DFT results

1. C11b Zr2Pd: r²SCAN rms displacement of Zr along c at 298 K 0.082 Å, rms displacement of Zr perpendicular to c at 298 K 0.074 Å, rms displacement of Pd along c at 298 K 0.108 Å, rms displacement of Pd perpendicular to c at 298 K 0.115 Å
2. Fe2PdO5 (C2/c, No. 15): r²SCAN+U √⟨u_a²⟩ of O at 298 K 0.079 Å, rms displacement of O along the b axis at 298 K 0.070 Å, rms displacement of O along c at 298 K 0.077 Å
3. Ca5Al2P6 (Pbam, No. 55): r²SCAN √⟨u_a²⟩ of P at 298 K 0.083 Å, rms displacement of P along the b axis at 298 K 0.084 Å, rms displacement of P along c at 298 K 0.086 Å
4. BiGa2S4 (P4/nnc, No. 126): r²SCAN rms displacement of Bi along c at 298 K 0.104 Å, rms displacement of Bi perpendicular to c at 298 K 0.116 Å, rms displacement of Ga along c at 298 K 0.086 Å, rms displacement of Ga perpendicular to c at 298 K 0.121 Å, rms displacement of S along c at 298 K 0.104 Å, rms displacement of S perpendicular to c at 298 K 0.115 Å
5. TmBi2O4Br (P4/mmm, No. 123): r²SCAN rms displacement of Br along c at 298 K 0.129 Å, rms displacement of Br perpendicular to c at 298 K 0.114 Å
6. MgTiN2 (Pnma, No. 62): r²SCAN √⟨u_a²⟩ of N at 298 K 0.069 Å, rms displacement of N along the b axis at 298 K 0.063 Å, rms displacement of N along c at 298 K 0.068 Å
7. Bi2P4O13 (C2/c, No. 15): r²SCAN √⟨u_a²⟩ of Bi at 298 K 0.087 Å, rms displacement of Bi along the b axis at 298 K 0.087 Å, rms displacement of Bi along c at 298 K 0.085 Å, √⟨u_a²⟩ of P at 298 K 0.081 Å, rms displacement of P along the b axis at 298 K 0.080 Å, rms displacement of P along c at 298 K 0.078 Å
8. Hf2ZrPt4Sb4 (I-42m): r²SCAN rms displacement of Hf along c at 298 K 0.066 Å, rms displacement of Hf perpendicular to c at 298 K 0.064 Å, rms displacement of Zr along c at 298 K 0.064 Å, rms displacement of Zr perpendicular to c at 298 K 0.065 Å, rms displacement of Pt along c at 298 K 0.070 Å, rms displacement of Pt perpendicular to c at 298 K 0.070 Å
9. PrPO4 (P21/c): r²SCAN √⟨u_a²⟩ of O at 298 K 0.084 Å, rms displacement of O along the b axis at 298 K 0.091 Å, rms displacement of O along c at 298 K 0.086 Å
10. Ag2InBS4 (I-4, No. 82): r²SCAN rms displacement of S along c at 298 K 0.123 Å, rms displacement of S perpendicular to c at 298 K 0.107 Å
11. Ca3Ta2O8 (Cmce, No. 64): r²SCAN √⟨u_a²⟩ of O at 298 K 0.096 Å, rms displacement of O along the b axis at 298 K 0.098 Å, rms displacement of O along c at 298 K 0.098 Å
12. Ba2GeO4 (Pnma, No. 62): r²SCAN √⟨u_a²⟩ of Ba at 298 K 0.129 Å, rms displacement of Ba along the b axis at 298 K 0.105 Å, rms displacement of Ba along c at 298 K 0.110 Å, √⟨u_a²⟩ of Ge at 298 K 0.095 Å, rms displacement of Ge along the b axis at 298 K 0.090 Å, rms displacement of Ge along c at 298 K 0.077 Å
13. BaPd2S4 (P21/m): r²SCAN √⟨u_a²⟩ of S at 298 K 0.098 Å, rms displacement of S along the b axis at 298 K 0.102 Å, rms displacement of S along c at 298 K 0.104 Å
14. CaCuMnTe3 (P2_1/m, No. 11): r²SCAN+rVV10 √⟨u_a²⟩ of Ca at 298 K 0.165 Å, rms displacement of Ca along the b axis at 298 K 0.106 Å, rms displacement of Ca along c at 298 K 0.124 Å, √⟨u_a²⟩ of Cu at 298 K 0.143 Å, rms displacement of Cu along the b axis at 298 K 0.119 Å, rms displacement of Cu along c at 298 K 0.133 Å
15. La13Gd3O24 (C2, No. 5): r²SCAN √⟨u_a²⟩ of O at 298 K 0.088 Å, rms displacement of O along the b axis at 298 K 0.088 Å, rms displacement of O along c at 298 K 0.088 Å
16. Sn3(P2O7)2 (P21/c): r²SCAN √⟨u_a²⟩ of Sn at 298 K 0.109 Å, rms displacement of Sn along the b axis at 298 K 0.105 Å, rms displacement of Sn along c at 298 K 0.112 Å, √⟨u_a²⟩ of P at 298 K 0.095 Å, rms displacement of P along the b axis at 298 K 0.096 Å, rms displacement of P along c at 298 K 0.100 Å
17. Mn2(HPO3)F2 (Pnma, No. 62): r²SCAN+U √⟨u_a²⟩ of P at 298 K 0.088 Å, rms displacement of P along the b axis at 298 K 0.072 Å, rms displacement of P along c at 298 K 0.089 Å, √⟨u_a²⟩ of O at 298 K 0.110 Å, rms displacement of O along the b axis at 298 K 0.085 Å, rms displacement of O along c at 298 K 0.115 Å
18. BaIn2O4 (P2_1/m, No. 11): r²SCAN √⟨u_a²⟩ of Ba at 298 K 0.095 Å, rms displacement of Ba along the b axis at 298 K 0.086 Å, rms displacement of Ba along c at 298 K 0.079 Å, √⟨u_a²⟩ of In at 298 K 0.063 Å, rms displacement of In along the b axis at 298 K 0.071 Å, rms displacement of In along c at 298 K 0.072 Å
19. BaIr2In9 (P6/mmm): r²SCAN rms displacement of Ba along c at 298 K 0.123 Å, rms displacement of Ba perpendicular to c at 298 K 0.193 Å, rms displacement of Ir along c at 298 K 0.088 Å, rms displacement of Ir perpendicular to c at 298 K 0.072 Å, rms displacement of In along c at 298 K 0.108 Å, rms displacement of In perpendicular to c at 298 K 0.114 Å
20. Co3MnO8 (P6_3mc, No. 186): r²SCAN+U rms displacement of Co along c at 298 K 0.057 Å, rms displacement of Co perpendicular to c at 298 K 0.050 Å, rms displacement of Mn along c at 298 K 0.053 Å, rms displacement of Mn perpendicular to c at 298 K 0.056 Å, rms displacement of O along c at 298 K 0.069 Å, rms displacement of O perpendicular to c at 298 K 0.064 Å
21. Sr2Mg17 (P63/mmc): r²SCAN rms displacement of Sr along c at 298 K 0.132 Å, rms displacement of Sr perpendicular to c at 298 K 0.113 Å, rms displacement of Mg along c at 298 K 0.120 Å, rms displacement of Mg perpendicular to c at 298 K 0.126 Å
22. Zr6CoAs2 (P-62m, No. 189): r²SCAN rms displacement of Zr along c at 298 K 0.076 Å, rms displacement of Zr perpendicular to c at 298 K 0.065 Å, rms displacement of Co along c at 298 K 0.082 Å, rms displacement of Co perpendicular to c at 298 K 0.084 Å, rms displacement of As along c at 298 K 0.069 Å, rms displacement of As perpendicular to c at 298 K 0.069 Å
23. La2ZnRuO6 (R-3, No. 148): r²SCAN rms displacement of O along c at 298 K 0.113 Å, rms displacement of O perpendicular to c at 298 K 0.095 Å
24. Y3HfN4 (Cmmm): r²SCAN √⟨u_a²⟩ of N at 298 K 0.065 Å, rms displacement of N along the b axis at 298 K 0.066 Å, rms displacement of N along c at 298 K 0.065 Å
25. HfSi2O6 (C2/c, No. 15): r²SCAN √⟨u_a²⟩ of Hf at 298 K 0.062 Å, rms displacement of Hf along the b axis at 298 K 0.061 Å, rms displacement of Hf along c at 298 K 0.066 Å, √⟨u_a²⟩ of Si at 298 K 0.065 Å, rms displacement of Si along the b axis at 298 K 0.075 Å, rms displacement of Si along c at 298 K 0.064 Å
26. SbBO4 (I41/amd): r²SCAN rms displacement of Sb along c at 298 K 0.045 Å, rms displacement of Sb perpendicular to c at 298 K 0.048 Å, rms displacement of B along c at 298 K 0.052 Å, rms displacement of B perpendicular to c at 298 K 0.063 Å, rms displacement of O along c at 298 K 0.054 Å, rms displacement of O perpendicular to c at 298 K 0.070 Å
27. Sr3ZnPdO6 (R-3c, No. 167): r²SCAN rms displacement of Sr along c at 298 K 0.079 Å, rms displacement of Sr perpendicular to c at 298 K 0.075 Å, rms displacement of Zn along c at 298 K 0.071 Å, rms displacement of Zn perpendicular to c at 298 K 0.093 Å, rms displacement of Pd along c at 298 K 0.054 Å, rms displacement of Pd perpendicular to c at 298 K 0.058 Å
28. Y2NiPdO6 (P2_1/c, No. 14): r²SCAN+U √⟨u_a²⟩ of Y at 298 K 0.069 Å, rms displacement of Y along the b axis at 298 K 0.061 Å, rms displacement of Y along c at 298 K 0.071 Å, √⟨u_a²⟩ of Ni at 298 K 0.065 Å, rms displacement of Ni along the b axis at 298 K 0.064 Å, rms displacement of Ni along c at 298 K 0.062 Å
29. KNaReH9 (Pnma, No. 62): r²SCAN √⟨u_a²⟩ of K at 298 K 0.151 Å, rms displacement of K along the b axis at 298 K 0.144 Å, rms displacement of K along c at 298 K 0.152 Å, √⟨u_a²⟩ of Na at 298 K 0.157 Å, rms displacement of Na along the b axis at 298 K 0.154 Å, rms displacement of Na along c at 298 K 0.151 Å
30. K2Ge(IO3)6 (R-3): r²SCAN rms displacement of O along c at 298 K 0.122 Å, rms displacement of O perpendicular to c at 298 K 0.121 Å
31. Ti2Cu (I4/mmm, No. 139): r²SCAN rms displacement of Ti along c at 298 K 0.076 Å, rms displacement of Ti perpendicular to c at 298 K 0.069 Å, rms displacement of Cu along c at 298 K 0.100 Å, rms displacement of Cu perpendicular to c at 298 K 0.099 Å
32. Pd5ZnSe (P4/mmm): r²SCAN rms displacement of Pd along c at 298 K 0.090 Å, rms displacement of Pd perpendicular to c at 298 K 0.085 Å, rms displacement of Zn along c at 298 K 0.094 Å, rms displacement of Zn perpendicular to c at 298 K 0.097 Å, rms displacement of Se along c at 298 K 0.076 Å, rms displacement of Se perpendicular to c at 298 K 0.082 Å